We ran r2SCAN meta-GGA on Pt2SnBi [No. 187] and found that its intrinsic coherence length ξ0 from r²SCAN is 2784 nm, its clean-limit London penetration depth (r2SCAN) is 38 nm, its r2SCAN product λ⟨ω²⟩ of EPC constant and mean square phonon frequency is 45 meV² and its r2SCAN logarithmically averaged phonon energy ħω_log is 8.2 meV. We ran r2SCAN meta-GGA on DyAuIn2 [I4/mmm] and found that its intrinsic coherence length ξ0 from r²SCAN is 7355 nm, its clean-limit London penetration depth (r2SCAN) is 46 nm, its r2SCAN product λ⟨ω²⟩ of EPC constant and mean square phonon frequency is 40 meV², its r2SCAN logarithmically averaged phonon energy ħω_log is 8.3 meV and its clean-limit depairing current density is 0.65 MA/cm². When SrSmAl4 [No. 216] is calculated with r2SCAN meta-GGA, the intrinsic coherence length ξ0 from r²SCAN is 2490 nm, the clean-limit London penetration depth (r2SCAN) is 58 nm, the r2SCAN product λ⟨ω²⟩ of EPC constant and mean square phonon frequency is 179 meV² and the r2SCAN logarithmically averaged phonon energy ħω_log is 17.9 meV. We ran r2SCAN meta-GGA on Mo3NiB3 [Cmcm] and found that its intrinsic coherence length ξ0 from r²SCAN is 2268 nm, its clean-limit London penetration depth (r2SCAN) is 59 nm, its r2SCAN product λ⟨ω²⟩ of EPC constant and mean square phonon frequency is 583 meV² and its ω_log is 32.3 meV.